Computed values

Task: estimate the rev-vdW-DF2 result for Hf2Ge (#140).
Answer: mean density of states in a window of roughly ±0.4 eV centred on EF 0.432 states/eV per atom

Task: estimate the r²SCAN result for Y substituting for Ba in LiBaAs (P-6m2) (1 in 8).
Answer: lattice parameter along the a axis 4.489 Å, c 4.512 Å, doped-site bond distance d_avg, averaged over the 12 nearest neighbours 3.310 Å and relative change in mean atomic volume -3.484 %

Task: estimate the GGA-PBEsol result for the (10-10) surface plane of Sc3Ru3BP2 (#189) (11.3 Å film).
Answer: surface energy per unit area 2.28 J/m^2

Task: estimate the r²SCAN+D4 result for Hg substituting for Ga (site 2 of 2) in In3Ga2As4Sb (R3m) (1 in 8) (remark: doubtful).
Answer: energy of substitution 1.10 eV

Task: estimate the GGA-PBEsol result for a neutral vacant Si site (Va_Si) (site 1 of 2) in TaSi3C4 (#38) (32-atom cell).
Answer: mean density of states in a window of roughly ±0.4 eV centred on EF 0.107 states/eV per atom

Task: estimate the HSE06 result for the (010) surface plane of ordered Cd0.5Zn0.5O (#36) (12.6 Å film).
Answer: electron affinity (EA) 4.77 eV

Task: estimate the GGA-PBEsol result for ordered Mg0.8Cd0.2Te (#160).
Answer: mean atomic volume 33.6 A^3/atom

Task: estimate the optPBE-vdW result for GeSi3C3Sn (#38) (remark: doubtful: it includes the strain energy of another functional's geometry).
Answer: formation energy 0.26 eV atom⁻¹

Q: What does r²SCAN+D3(BJ)+SOC give for substitutional As on the S site (As_S) (site 4 of 7) in Cd4Zn3S7 (#44) (1 in 14) (remark: doubtful: it includes the strain energy of another functional's geometry)?
A: The energy of substitution is 2.67 eV.

Task: estimate the r²SCAN result for substitutional Ga on the Si site (Ga_Si) (next to 6 Fe, 1 Mn and 6 Si) in MnFe3Si4 (#146) (1 in 16).
Answer: mean density of states in a window of roughly ±0.4 eV centred on EF 0.492 states/eV per atom, spin polarization around the Fermi energy -53.35 %, total spin moment per cell 22.08 μ_B and largest atomic spin magnetic moment 2.485 μ_B

Q: What does PBEsol+D3 give for Ga5AlAs2Sb4 (#6) (remark: doubtful: it includes the strain energy of another functional's geometry)?
A: The formation energy is -0.18 eV atom⁻¹.

Q: What does rMS-RPBEl give for the (010) surface of Sc6PtCu5 (Cmmm) (20.5 Å film) (remark: doubtful: it includes the strain energy of another functional's geometry)?
A: The surface energy per unit area is 1.34 J/m^2.

Task: estimate the r²SCAN result for Ag2CdGeTe4 (#42).
Answer: mean atomic volume 32.1 A^3/atom

Q: What does PET-OMat-S (machine-learned potential) give for TaV2Rh3Ni6 (C2/m)?
A: The mean atomic volume is 12.5 A^3/atom.

Task: estimate the r²SCAN result for RhPt4 (#87).
Answer: mean density of states in a window of roughly ±0.4 eV centred on EF 1.546 states/eV per atom

Q: What does LDA give for BaPd4B (Pnma)?
A: The mean density of states in a window of roughly ±0.4 eV centred on EF is 0.302 states/eV per atom.

Task: estimate the r²SCAN result for neutral antisite Sn on the Pb sublattice (Sn_Pb) (site 1 of 2) in Pb3Sn3S4Se2 (#2) (36-atom cell) (remark: doubtful: the cells may differ in a second way, such as a distortion that only some of them made, so their differences needn't come from the stated change).
Answer: maximum host-atom displacement 0.259 Å

Q: What does HSE06 give for the (101) surface of Ti5GaSb2 (I4/mcm) (11.5 Å film)?
A: The mean density of states in a window of roughly ±0.2 eV centred on EF is 0.512 states/eV per atom.

Q: What does GGA-PBEsol give for the (10-10) surface plane of La6In2Al (#189) (7.3 Å film)?
A: The surface energy per unit area is 0.95 J/m^2.

Task: estimate the HSE06 result for a neutral vanadium self-interstitial in Ta2VO6 (#162) (27-atom cell, from the pure elements) (remark: doubtful: it includes the strain energy of another functional's geometry).
Answer: formation energy E_f 0.24 eV

Q: What does GGA-PBEsol give for TiNbRh6In4 (#139)?
A: The bulk modulus B is 166 GPa.

Task: estimate the TM result for Ag substituting for In (site 1 of 2) in Au4In3Sb (I4/mmm) (1 in 12) (remark: doubtful).
Answer: mean density of states in a window of roughly ±0.4 eV centred on EF 0.344 states/eV per atom

Q: What does HSE06 give for the (10-10) surface plane of Rb2LiCrI6 (#164) (20.5 Å film)?
A: The ionisation energy is 5.86 eV.

Task: estimate the HSE06 result for Al substituting for Hg (site 5 of 5) in CdHg5STe5 (Cm) (1 in 15).
Answer: computed energy gap between occupied and unoccupied states 0.000 eV